| Crystal | Space group | System | Theory | Remark | Result |
|---|---|---|---|---|---|
| InGaZnO$_4$ in a low-density amorphous state at 4.75 g/cm³ | - | Ga atom (bonded to 4 O at 1.81 to 1.94 Å) (the lower in coupling of 2 such), defect-free, quenched sample 1 | r2SCAN with semicore states | such values missed their lab check; a learned potential made the glass; the sign means little, as η is near 1 | C_Q (e²qQ/h) of ⁷¹Ga -23.3 MHz |
| B$_4$RhY | Pbam | r2SCAN structure, axes c < a < b | LAK + Boltzmann transport with a constant relaxation time | the same calculation in r2SCAN missed its lab check on Hall coefficients for a constant mean free path; the mean Hall coefficient's sign depends on the scattering that is assumed | normal Hall coefficient at 295 K (low field along a, negative for n-type conduction) 1.92 ×10⁻¹⁰ m³/C; normal Hall coefficient at 295 K (low field along b, negative for n-type conduction) 5.55 ×10⁻¹⁰ m³/C; 295 K low-field ordinary Hall coefficient (B along c, electrons negative, holes positive) -4.41 ×10⁻¹⁰ m³/C; directional mean of the ordinary Hall coefficient for ω$_{cτ}$ ≪ 1 at 295 K (R$_H$ < 0 for electrons) 1.02 ×10⁻¹⁰ m³/C |
| amorphous mixed oxide of indium, gallium and zinc in the atomic proportions 4:1:1 | - | In atom (neighbours O at 2.07, 2.09, 2.18 and 2.31 Å; H at 1.91 Å; nearest metal In at 3.33 Å; 1.91 Å from the defect) at interstitial H (charge -1; as H on metal; nearest metals In at 1.9 Å, In at 2.0 Å, Ga at 2.8 Å, In at 3.0 Å and In at 3.1 Å) | HSE06 ΔSCF on r2SCAN geometries | not checked against measurements; a learned potential made the glass; usually not the lowest form at this charge; without the cell's charged background, about 0.2 eV higher per unit of positive charge | ΔE$_B$(In 3d) with respect to the pristine-film In average -0.24 eV |
| free-standing (111) slab of polar orthorhombic (Pca21) Hf$_{0.5}$Zr$_{0.5}$O$_2$ with 8 cation layers | - | polar axis c, Hf and Zr in alternate planes, with 4 × (O replaced by 2 F) on each face per 45 Å² cell | r2SCAN+rVV10 | not checked against measurements | avg. bond length (cation layer no. 7 from the +P surface) 2.124 Å; avg. bond length (cation layer no. 8 from the +P surface) 2.096 Å |
| solid Os2(C5HF6N2)2(CO)6 (C5HF6N2 has SMILES FC(F)(F)c1cc(C(F)(F)F)[n-]n1) | - | molecular crystal, space group P-421m, 2 formula units per primitive cell | r2SCAN+rVV10//rev-vdW-DF2 | the same calculation in rev-vdW-DF2 missed its lab check on differences between like compounds; melting and decomposition are ignored | log10 VP (Pa, 25 °C) -7.2; log10 VP (Pa, 50 °C) -5.2; log10 VP (Pa, 100 °C) -2.1; log10 VP (Pa, 150 °C) 0.3; equilibrium sublimation temperature at p = 1 Torr 473 K |
| 4H-SiC (P63mc) with Al on 6.25% of the C sites (3.0×10²¹ cm⁻³) | - | periodic array of neutral dopants, site beside 4 Si (hexagonal), at the undoped r2SCAN lattice, site symmetry 3m, no spin-orbit coupling | HSE06 on r2SCAN geometries | not checked against measurements; another form is close in energy, and other methods may prefer it | magnetic moment per dopant atom 0.78 Bohr magnetons; magnetic moment of the aluminum atom 0.14 Bohr magnetons; moment carried by the atoms neighbouring aluminum 0.19 Bohr magnetons |
| AlN(10-10) slab with 4.3 HCl per nm² adsorbed on its originally bare surface | - | removal of one surface atom as NH3(g), 0.93 nm² cell | RPBE//r2SCAN+rVV10 | not checked against measurements; an upper bound | minimum removal energy over the sites sampled, any ligands coming from the surface 5.13 eV |
| Si(100)-2×1 fully covered by Cl-Si-Si-Cl dimers | - | one impact of a neutral 15 eV Ar atom, incident along the normal, aimed at a point 0.1 Å from the highest Si atom, on a line that passes 0.75 Å from Cl 1.9 Å above the top and 0.10 Å from Si at the top, slab at 0 K, depths below the host's highest atom, negative above it | r2SCAN molecular dynamics | one trajectory, not a mean | rise in potential energy 1.3 fs into the simulation -0.01 eV; rise in potential energy 8.9 fs into the simulation 0.07 eV; rise in potential energy 16.6 fs into the simulation 1.00 eV; rise in potential energy 25.1 fs into the simulation 5.33 eV; rise in potential energy 29.3 fs into the simulation 6.93 eV; rise in potential energy 38.8 fs into the simulation 3.63 eV |